First-principles data

- orthorhombic La3CuO2S3 [Pnma], Mg-on-La substitution, site 4c at 0.29 0.25 0.39: r2SCAN with HSE06 band edges (remark: further charges may be stable) number of unpaired electrons in the 0 charge state 1, number of unpaired electrons in the -1 charge state 0.00
- Ti5Si2P2 [Cmce], (110) surface, ending in half a plane of TiP over Si: r2SCAN vacuum work function 4.3 eV